DFT-PBEsol predicts that Ni3Au3Sn2 (#160) (pressure: 20 GPa) has a near-Fermi-level density of states (DOS, window half-width ≈ 0.2 eV) of 0.434 states/eV per atom. WC predicts that β′-AgZn (Pm-3m) has a near-Fermi-level density of states (DOS, window half-width ≈ 0.2 eV) of 0.251 states/eV per atom and a ⟨vF⟩ of 14.00 10⁵ m/s. DFT-PBE gives AsTe (#225) (ε_biax = +0.5% in the (111) plane) (remark: doubtful) a near-Fermi-level density of states (DOS, window half-width ≈ 0.2 eV) of 0.574 states/eV per atom and a ⟨vF⟩ of 14.24 10⁵ m/s. DFT-PBEsol predicts that Au2SbCl (#160) has a near-Fermi-level density of states (DOS, window half-width ≈ 0.2 eV) of 0.265 states/eV per atom and a ⟨vF⟩ of 6.756 10⁵ m/s. DFT-PBEsol gives CoPtPdNi (#47) a near-Fermi-level density of states (DOS, window half-width ≈ 0.2 eV) of 1.372 states/eV per atom, a ⟨vF⟩ of 2.643 10⁵ m/s, a spin polarization P close to the Fermi level of -71.17 % and a largest on-site spin moment of 1.884 μ_B. DFT (LDA) gives SnSi3 (#11) (constrained to the GeSi3 lattice) (remark: doubtful) a near-Fermi-level density of states (DOS, window half-width ≈ 0.2 eV) of 0.178 states/eV per atom. DFT-PBE predicts that TaSiC2 (#186) (+4.5% [1-100] uniaxial strain) has a near-Fermi-level density of states (DOS, window half-width ≈ 0.2 eV) of 0.359 states/eV per atom, a strain energy of 24.05 meV atom⁻¹ and an axial stress under uniaxial loading (tensile positive) of 13.61 GPa. WC predicts that RhCu2Al6 (#10) has a near-Fermi-level density of states (DOS, window half-width ≈ 0.2 eV) of 0.322 states/eV per atom. DFT-PBEsol gives TiNbGe2 (Cmmm) (-1% biaxial strain in the (001) plane) a near-Fermi-level density of states (DOS, window half-width ≈ 0.2 eV) of 0.528 states/eV per atom, a ⟨vF⟩ of 4.256 10⁵ m/s, a strain energy of 1.684 meV atom⁻¹ and a mean in-plane stress (negative in compression) of -1.825 GPa. DFT-PBEsol predicts that Zr6PtZn (#200) has a near-Fermi-level density of states (DOS, window half-width ≈ 0.2 eV) of 1.264 states/eV per atom. DFT-PBEsol predicts that HfTiNb2N4 (#25) has a near-Fermi-level density of states (DOS, window half-width ≈ 0.2 eV) of 0.423 states/eV per atom. DFT-PBEsol predicts that Ta4Cr2N3 (#12) has a near-Fermi-level density of states (DOS, window half-width ≈ 0.2 eV) of 0.629 states/eV per atom, a spin polarization P close to the Fermi level of 9.29 % and a largest on-site spin moment of 0.871 μ_B. DFT-PBE predicts that Mn6RuPd (P-6m2) has a near-Fermi-level density of states (DOS, window half-width ≈ 0.2 eV) of 1.092 states/eV per atom. PBE+D3 gives cadmium germanium arsenide (CdGeAs2) (#156) (pressure: 2 GPa) a near-Fermi-level density of states (DOS, window half-width ≈ 0.2 eV) of 0.386 states/eV per atom and a ⟨vF⟩ of 3.583 10⁵ m/s. revPBE predicts that HfZrNbN3 (#44) (ε_biax = +1.5% in the (100) plane) has a near-Fermi-level density of states (DOS, window half-width ≈ 0.2 eV) of 0.357 states/eV per atom, a strain energy of 8.241 meV atom⁻¹ and a mean in-plane stress (negative in compression) of 7.054 GPa. DFT-r2SCAN predicts that gallium antimonide (GaSb) (#191) has a near-Fermi-level density of states (DOS, window half-width ≈ 0.2 eV) of 0.438 states/eV per atom and a ⟨vF⟩ of 11.93 10⁵ m/s. DFT-PBE predicts that ScAu2FeO4 (#164) (remark: not the ground state) has a near-Fermi-level density of states (DOS, window half-width ≈ 0.2 eV) of 0.412 states/eV per atom, a spin polarization P close to the Fermi level of -12.04 % and a largest on-site spin moment of 3.965 μ_B. DFT-PBEsol predicts that WTeO6 (#123) (pressure: 10 GPa) has a near-Fermi-level density of states (DOS, window half-width ≈ 0.2 eV) of 0.042 states/eV per atom. DFT-PBE predicts that Fe3CoNi2 (#123) (ε_biax = +1% in the (001) plane) has a near-Fermi-level density of states (DOS, window half-width ≈ 0.2 eV) of 0.868 states/eV per atom, a spin polarization P close to the Fermi level of -60.66 %, a largest on-site spin moment of 2.689 μ_B, a strain energy of 1.451 meV atom⁻¹ and a mean in-plane stress (negative in compression) of 1.759 GPa. r2SCAN+rVV10 predicts that CuSnAl2S5 (#156) (pressure: 2 GPa) has a near-Fermi-level density of states (DOS, window half-width ≈ 0.2 eV) of 0.309 states/eV per atom. DFT-PBE predicts that BaBC7 (#38) has a near-Fermi-level density of states (DOS, window half-width ≈ 0.2 eV) of 0.220 states/eV per atom. MS2 gives PdNiTe4 (#10) a near-Fermi-level density of states (DOS, window half-width ≈ 0.2 eV) of 0.471 states/eV per atom. DFT (LDA) predicts that TiTa2Nb2Ru5 (#123) has a near-Fermi-level density of states (DOS, window half-width ≈ 0.2 eV) of 0.902 states/eV per atom. LAK gives LiTaF3 (P63/mmc) a near-Fermi-level density of states (DOS, window half-width ≈ 0.2 eV) of 0.958 states/eV per atom.